Calculated properties

formula	space group	method	result
InHf$_{2}$B$_{2}$	Cmmm, #65	r²SCAN	bare intraband plasma frequency ħω_p 4.41 eV; lowest principal unscreened plasma frequency 4.18 eV; lowest plasmon excitation energy 18.19 eV; solar absorptivity of the opaque material 48 %; fraction of daylight transmitted by a 10-nm-thick film 20 %; hyperbolic bandwidth 0.00 eV
Nb6W2Mo	C2/m	r²SCAN	bare intraband plasma frequency ħω_p 7.15 eV; lowest principal unscreened plasma frequency 6.54 eV; lowest plasmon excitation energy 10.58 eV; plasmonic quality factor −ε$_{1}$/ε$_{2}$ at 633 nm 0.16; solar absorptivity of the opaque material 32 %; fraction of daylight transmitted by a 10-nm-thick film 18 %